Computed values

Crystal; Symmetry; Functional; Volume [Å3/atom]
monoclinic Y7Ge; C2/m; r2SCAN; 31.2
orthorhombic Co2La2S5; Cmc2_1; r2SCAN+rVV10; 20.3
triclinic VRhInO6; P-1; r2SCAN; 12.1
orthorhombic Sn4CrTi2; Cccm; r2SCAN; 20.7
orthorhombic Ti5SiSb2; Cmcm; r2SCAN; 17.7
orthorhombic AlSrO2F; Pnma; r2SCAN; 13.9
monoclinic SiB5C; Cm; r2SCAN; 8.4
tetragonal BeHgTe2; I-42d; r2SCAN+rVV10; 27.7